Simulation summary

When Fr2CuScCl6 (#225) is calculated with r2SCAN+rVV10 shifted to the HSE06 gap, the n∞ is 1.87, the ion-clamped dielectric constant is 3.51, the RI at 589 nm is 1.92, the V-number is 26, the photon energy at which the direct absorption coefficient reaches 1 μm⁻¹ is 3.83 eV and the computed onset–gap separation (E_onset − E_gap) is 0.06 eV.
We ran r2SCAN+rVV10 shifted to the HSE06 gap on KTl2In3Br6 (#12) and found that its n∞ is 2.30, its ion-clamped dielectric constant is 5.29, its RI at 589 nm is 2.53, its Δn (long-wavelength limit) is 0.092, its birefringence at a wavelength of 589 nm is 0.183 and its photon energy at which the direct absorption coefficient reaches 1 μm⁻¹ is 2.39 eV.
When Na4GaIr3S8 (#166) is calculated with r2SCAN shifted to the HSE06 gap, the n∞ is 2.70, the ion-clamped dielectric constant is 7.28, the RI at 589 nm is 2.94, the Δn (long-wavelength limit) is 0.411, the birefringence at a wavelength of 589 nm is 0.509 and the photon energy at which the direct absorption coefficient reaches 1 μm⁻¹ is 2.33 eV.
We ran r2SCAN+U shifted to the HSE06 gap on Ba2LaUO6 (I4/m) and found that its n∞ is 1.99, its ion-clamped dielectric constant is 3.94, its RI at 589 nm is 2.02, its Δn (long-wavelength limit) is 0.036, its birefringence at a wavelength of 589 nm is 0.038 and its V-number is 37.
We ran r2SCAN shifted to the HSE06 gap on NaRa4Sb3O12 (Im-3m) and found that its n∞ is 1.98, its ion-clamped dielectric constant is 3.91, its RI at 589 nm is 2.02, its V-number is 30, its photon energy at which the direct absorption coefficient reaches 1 μm⁻¹ is 3.64 eV and its computed onset–gap separation (E_onset − E_gap) is 0.33 eV.
We ran r2SCAN+U shifted to the HSE06 gap on Cs2LiMoF6 (#225) and found that its n∞ is 1.63, its ion-clamped dielectric constant is 2.67, its RI at 589 nm is 1.65, its V-number is 59, its photon energy at which the direct absorption coefficient reaches 1 μm⁻¹ is 4.64 eV and its computed onset–gap separation (E_onset − E_gap) is 0.13 eV.
We ran r2SCAN shifted to the HSE06 gap on R-Nb2O5 (#12) and found that its n∞ is 2.12, its ion-clamped dielectric constant is 4.49, its RI at 589 nm is 2.18, its Δn (long-wavelength limit) is 0.184, its birefringence at a wavelength of 589 nm is 0.202 and its V-number is 25. Experimentally, Nb2O5 (B, C2/c) has a refractive index of 2.64 (at 632.8 nm).
We ran r2SCAN+rVV10 shifted to the HSE06 gap on Cs6BrF5 (#12) and found that its n∞ is 1.57, its ion-clamped dielectric constant is 2.47, its RI at 589 nm is 1.59, its Δn (long-wavelength limit) is 0.003, its birefringence at a wavelength of 589 nm is 0.003 and its V-number is 58.